First-principles data

tetragonal RaFeAsO (P4/nmm); r2SCAN meta-GGA; average net Bader charge per Ra atom: 1.52 e; average net Bader charge per Fe atom: 0.63 e; average net Bader charge per As atom: -0.89 e; average net Bader charge per O atom: -1.26 e
monoclinic Na3CeSb2Te6 (C2/m); r2SCAN+rVV10; average net Bader charge per Na atom: 0.85 e; average net Bader charge per Ce atom: 1.69 e; average net Bader charge per Sb atom: 0.74 e; average net Bader charge per Te atom: -0.95 e
triclinic C17H13F3N2O3S (P-1); r2SCAN+rVV10; average net Bader charge per H atom: 0.09 e
monoclinic Mn2FeO4 (C2/c); r2SCAN+U; average net Bader charge per Mn atom: 1.67 e; average net Bader charge per Fe atom: 1.88 e; average net Bader charge per O atom: -1.31 e